When gaseous Ga2(C2H6NO)2(Me)4 in the saturated vapor over solid Ga2(C2H6NO)2(Me)4 (C2H6NO has SMILES CN(C)[O-]) (molecular crystal, space group P21/c, Z = 2 in the primitive cell) is calculated with PBE0-D4//rev-vdW-DF2 (remark: the same calculation in rev-vdW-DF2 missed its lab check on differences between like compounds; melting and decomposition are ignored; this method overstates metal-organics' vapor pressures, on average over tenfold), the gas-phase mole fraction at the 1 Torr saturation temperature is 1.

We ran PBE0-D4//rev-vdW-DF2 on gaseous Al2(dmae)2Cl4 in the saturated vapor over solid Al2(dmae)2Cl4 (P21/c molecular solid, 2 f.u. in each primitive cell, hypothetical packing borrowed from the analogous gallium compound) (remark: the same calculation in rev-vdW-DF2 missed its lab check on differences between like compounds; melting and decomposition are ignored; this method overstates metal-organics' vapor pressures, on average over tenfold) and found that its gas-phase mole fraction at the 1 Torr saturation temperature is 1.

When gaseous GaC4H13N2 in the saturated vapor over solid Ga2(C2H7N2)2(Me)4 (C2H7N2 has SMILES CN(C)[NH-]) (molecular crystal, space group P-1, 1 formula unit per primitive cell) is calculated with r2SCAN-D4//rev-vdW-DF2 (remark: the same calculation in rev-vdW-DF2 missed its lab check on differences between like compounds; melting and decomposition are ignored; this method overstates metal-organics' vapor pressures, on average over tenfold), the gas-phase mole fraction at the 1 Torr saturation temperature is 1.1e-07.

When gaseous Ta2Br10 in the saturated vapor over solid Ta2Br10 (molecular crystal, space group C2/m, Z = 3 in the primitive cell) is calculated with rev-vdW-DF2 (remark: this method missed its lab check on differences between like compounds; melting and decomposition are ignored; this functional's sublimation energies depend on the pseudopotentials), the gas-phase mole fraction at the 1 Torr saturation temperature is 1.3e-05.